Simulation summary

With hybrid DFT (HSE06), we obtain for a vacancy of W next to interstitial H in 2H-WSe2 (space group P63/mmc) (2H polytype, at the measured lattice, charge -2, Cs but nearly C2v symmetry) an average H–W bond length over 2 bonds to the defect H of 1.878 angstrom.